First-principles data

[r2SCAN meta-GGA] Na₅Au₃Hf₄O₁₂ (#12): volume = 13.4 Å³/atom
[r²SCAN+U] MnIn₁₁W₁₂O₄₈ (#65): volume = 12.0 Å³/atom
[r²SCAN+rVV10] AgGa5Se8 (P1): volume = 24.4 Å³/atom
[r²SCAN+rVV10] CsSc₂NbS₄ (#13): volume = 21.2 Å³/atom